First-principles data

## VSbRh6 (space group P4/mmm)
PET-OMAD-S (machine-learned potential) results
volume: 14.0 Å^3/atom

## Ba₃Zn₂Ge₄ (space group No. 12)
DFT (PBEsol) results
volume: 26.5 Å^3/atom

## Ru₂Ni₃Al₅ (space group No. 65)
HSE06 hybrid DFT results
volume: 12.4 Å^3/atom

## HfRhCoGa (space group No. 216)
DFT (PBEsol) results
volume: 14.1 Å^3/atom